1. a single Ti adatom at a close-packed step of Rh(100): transition-state theory on r2SCAN+rVV10 with PBEsol's prefactor (remark: this method missed its lab check on barriers; the program warned about an electronic state; the slab's magnetism may be an artefact) edge-diffusion jump rate per path along the base of the step at 25 °C 14 s⁻¹, edge-diffusion jump rate per path along the base of the step at 100 °C 3100 s⁻¹, edge-diffusion jump rate per path along the base of the step at 250 °C 1.4e+06 s⁻¹, edge-diffusion jump rate per path along the base of the step at 400 °C 4.3e+07 s⁻¹
2. single palladium adatom at an A-type step, with its square microfacet, on Ag(111): transition-state theory on RPBE with r2SCAN+rVV10's prefactor (remark: the same calculation in r2SCAN+rVV10 missed its lab check on barriers) edge-diffusion jump rate per path along the base of the step at 25 °C 980000 s⁻¹, edge-diffusion jump rate per path along the base of the step at 100 °C 2e+07 s⁻¹, edge-diffusion jump rate per path along the base of the step at 250 °C 6.1e+08 s⁻¹, edge-diffusion jump rate per path along the base of the step at 400 °C 4.1e+09 s⁻¹
3. a single Mn adatom at an A step (with a square microfacet) of Os(0001): transition-state theory on r2SCAN+rVV10 (remark: this method missed its lab check on barriers) edge-diffusion jump rate per path along the base of the step at 25 °C 220 s⁻¹, edge-diffusion jump rate per path along the base of the step at 100 °C 26000 s⁻¹, edge-diffusion jump rate per path along the base of the step at 250 °C 6e+06 s⁻¹, edge-diffusion jump rate per path along the base of the step at 400 °C 1.2e+08 s⁻¹
4. isolated Ti(ads) at step B (triangular microfacet) of Mg(0001): transition-state theory on PBEsol with r2SCAN+rVV10's prefactor (remark: the same calculation in r2SCAN+rVV10 missed its lab check on barriers; the adatom is metastable, as it's lower once it enters or rearranges the surface) edge-diffusion jump rate per path along the base of the step at 25 °C 4.5e+10 s⁻¹, edge-diffusion jump rate per path along the base of the step at 100 °C 1e+11 s⁻¹